Simulation summary

Task: estimate the DFT (PBEsol) result for Sr substituting for Rb (Sr<sub>Rb</sub>) (site 1 of 2) in CaCl<sub>6</sub>Rb<sub>2</sub>Sn (R3) (sublattice concentration 1/6).
Answer: net spin moment of the cell 1 μB and largest spin moment on one atom 0.258 μB

Q: What does DFT (LDA) give for alpha-GeSe (Pnma) (remark: doubtful: it includes the strain energy of another functional's geometry)?
A: The formation energy is -0.24 eV/atom.
In the lab, it shows a formation enthalpy of -50.3 kJ/mol (298.15 K).

Task: estimate the DFT (PBE) result for a (001) slab of Ag<sub>2</sub>Cd (Immm) (9.0-Å-thick slab).
Answer: work function 4.19 eV

Task: estimate the DFT (r2SCAN) result for a (101) slab of Pb<sub>2</sub>Pd (I4/mcm) (11.1-Å-thick slab) (remark: doubtful: it includes the strain energy of another functional's geometry).
Answer: surface energy 0.53 J/m2